Computed values

Crystal  System  Method  Remark  Length of the shortest nitrogen–gallium bond [Å]  Maximum N–Ga bond length [Å]  Length of the N-Si bond to the adsorbed species [Å]
bare GaN (10-10) substrate  surface N atom (bonded to 3 Ga, and to Si of the adsorbate; 0.1 Å above the adsorbate-free surface's top heavy atom) beside reacted SiH(NMe2)3 (split into C4H13N2Si (on Ga and N) and C2H6N (on Ga)), coverage 1.01 per nm²  r2SCAN+rVV10  other products may be lower  1.97  2.02  1.75